ZnBeTe2 in I-42d, temperature: 900, bands: hse06, carriers: electrons, doping: 19 by strained cells' stresses (r2SCAN+rVV10) -> longitudinal modulus used as AMSET input 100 GPa
Sr3GeBr2 in C2/m, temperature: 600, bands: hse06, carriers: holes, doping: 19 by strained cells' stresses (r2SCAN) -> longitudinal modulus used as AMSET input 43 GPa
h-InYO3 by strained cells' stresses (r2SCAN) -> longitudinal modulus used as AMSET input 244 GPa
K8As2Te in R-3m, temperature: 600, bands: hse06, carriers: electrons, doping: 19 by strained cells' stresses (r2SCAN+rVV10) -> longitudinal modulus used as AMSET input 26 GPa
Bi4GeTe7 in P-3m1 by strained cells' stresses (r2SCAN+rVV10) -> longitudinal modulus used as AMSET input 59 GPa
ZnBeSe2 in I-42d by strained cells' stresses (r2SCAN+rVV10) -> longitudinal modulus used as AMSET input 130 GPa
α-V2Zn3O8 by strained cells' stresses (r2SCAN) -> longitudinal modulus used as AMSET input 200 GPa
AgLaOTe in P4/nmm by strained cells' stresses (r2SCAN) -> longitudinal modulus used as AMSET input 112 GPa
HgMgSe2 in Pmn2_1 by strained cells' stresses (r2SCAN+rVV10) -> longitudinal modulus used as AMSET input 71 GPa
cinnabar-type HgSe, temperature: 600, carriers: electrons, doping: 19 by strained cells' stresses (r2SCAN+rVV10) -> longitudinal modulus used as AMSET input 44 GPa
double perovskite PtMgLa2O6, temperature: 900, carriers: electrons, doping: 19 by DFT-r2SCAN -> longitudinal modulus used as AMSET input 253 GPa
orthorhombic SnCdO3 by strained cells' stresses (r2SCAN) -> longitudinal modulus used as AMSET input 296 GPa
ZnGaAsS in R3m by strained cells' stresses (r2SCAN+rVV10) -> longitudinal modulus used as AMSET input 132 GPa
Al2Ge2O7 in C2/c by strained cells' stresses (r2SCAN) -> longitudinal modulus used as AMSET input 211 GPa
BiLuTe3 in R3m by strained cells' stresses (r2SCAN+rVV10) -> longitudinal modulus used as AMSET input 58 GPa
InCu2BSe4 in I-4 by strained cells' stresses (r2SCAN) -> longitudinal modulus used as AMSET input 118 GPa
K2Sn2O3 in I213 by strained cells' stresses (r2SCAN+rVV10) -> longitudinal modulus used as AMSET input 57 GPa
Mo2Te3Se in P3m1 by strained cells' stresses (r2SCAN+rVV10) -> longitudinal modulus used as AMSET input 84 GPa
Bi4Te3S3 in R3m by strained cells' stresses (r2SCAN+D4) -> longitudinal modulus used as AMSET input 54 GPa
K2SO3 in P-3m1 by strained cells' stresses (r2SCAN) -> longitudinal modulus used as AMSET input 49 GPa
chalcopyrite CuBS2, temperature: 600, carriers: holes, doping: 19 by DFT-r2SCAN -> longitudinal modulus used as AMSET input 216 GPa
BeCd3Te4 in P-43m by strained cells' stresses (r2SCAN+rVV10) -> longitudinal modulus used as AMSET input 70 GPa
Cd3Te2S in Cc, temperature: 600, bands: hse06, carriers: electrons, doping: 19 by strained cells' stresses (r2SCAN) -> longitudinal modulus used as AMSET input 66 GPa
BaIn2Sb4 in Pnma, temperature: 600, bands: hse06, carriers: holes, doping: 19 by strained cells' stresses (r2SCAN) -> longitudinal modulus used as AMSET input 61 GPa
SnGa4Sb2Te in I-4, temperature: 900, bands: hse06, carriers: electrons, doping: 19 by strained cells' stresses (r2SCAN+rVV10) -> longitudinal modulus used as AMSET input 92 GPa
InSiTe3 in R-3, temperature: 600, bands: hse06, carriers: electrons, doping: 19 by strained cells' stresses (r2SCAN+rVV10) -> longitudinal modulus used as AMSET input 47 GPa
stannite-type ZnCu2GeS4 by strained cells' stresses (r2SCAN) -> longitudinal modulus used as AMSET input 133 GPa
TaAgCs2Te4 in Fddd by strained cells' stresses (r2SCAN+rVV10) -> longitudinal modulus used as AMSET input 23 GPa
Sr4As2O in I4/mmm by strained cells' stresses (r2SCAN+rVV10) -> longitudinal modulus used as AMSET input 102 GPa
CuGa3P2Se2 in Fmm2, temperature: 600, bands: hse06, carriers: holes, doping: 19 by strained cells' stresses (r2SCAN) -> longitudinal modulus used as AMSET input 135 GPa
chalcopyrite CdGeP2, temperature: 300, bands: hse06, carriers: holes, doping: 19 by strained cells' stresses (r2SCAN) -> longitudinal modulus used as AMSET input 125 GPa
AlGaCu2Se4 in I-4 by strained cells' stresses (r2SCAN) -> longitudinal modulus used as AMSET input 113 GPa